At the r²SCAN level, AuSbO3 [C2/m] (at 600 K) shows a κ_lat (a axis) of 7.0 W m⁻¹ K⁻¹, a lattice thermal conductivity κ_l in the b direction of 4.8 W m⁻¹ K⁻¹ and a LTC along the c-axis of 7.7 W m⁻¹ K⁻¹.
At the r²SCAN+rVV10 level, GeSb [C2/m] (at 600 K) shows an intragrain lattice thermal conductivity along a for a grain size of 100 nm of 1.1 W m⁻¹ K⁻¹, a lattice thermal conductivity along the b axis within a single 100 nm grain of 4.1 W m⁻¹ K⁻¹ and a c-axis lattice thermal conductivity of a single 100 nm grain of 1.3 W m⁻¹ K⁻¹.
According to r²SCAN, K2Ca3Si3O10 [C2/c] has an rms vibrational amplitude of K in the a direction at 298 K of 0.101 Å, an RMS atomic displacement (K, b axis, 298 K) of 0.110 Å, a root-mean-square displacement of potassium along the c axis at 298 K of 0.101 Å, an rms vibrational amplitude of Ca in the a direction at 298 K of 0.084 Å, an RMS atomic displacement (Ca, b axis, 298 K) of 0.081 Å and a root-mean-square displacement of calcium along the c axis at 298 K of 0.097 Å.
According to r²SCAN and r²SCAN+rVV10, RhTe6Br3 [R-3c, #167] has a highest infrared-active longitudinal optical mode frequency of 207 cm-1.
At the r²SCAN + spin-orbit coupling level, holes in magnesium zinc oxide MgZn7O8 [Cm, #8] shows a 600 K Seebeck coefficient when doped to 1e+18 carriers per cubic centimeter of 755 uV/K, a 600 K Seebeck coefficient when doped to 1e+19 carriers per cubic centimeter of 557 uV/K, a 600 K Seebeck coefficient when doped to 1e+20 carriers per cubic centimeter of 361 uV/K and a 600 K Seebeck coefficient when doped to 1e+21 carriers per cubic centimeter of 181 uV/K.
At the r²SCAN level, the strontium palladium fluoride SrPdF4 [I4/mcm, #140] shows a vibrational contribution to the free energy at 50 K of 45 meV/atom, a vibrational contribution to the free energy at 100 K of 43 meV/atom, a vibrational contribution to the free energy at 200 K of 28 meV/atom, a vibrational contribution to the free energy at 298 K of 5 meV/atom, a vibrational contribution to the free energy at 600 K of -108 meV/atom and a vibrational contribution to the free energy at 1000 K of -314 meV/atom.
According to r²SCAN, SrGe2B2O8 [Pnma, #62] has an optical dielectric constant of 2.90, an ionic dielectric constant of 4.56, an index of refraction of 1.70, a birefringence of 0.016, an optical reflectivity at photon energies below E_g of 0.068 and a high-frequency polarizability α_∞ of 14.3 Å³ per formula unit.
According to r²SCAN, AuAsTeO6 [P-31c, #163] (remark: has imaginary modes) has a most negative phonon frequency of -41 cm-1.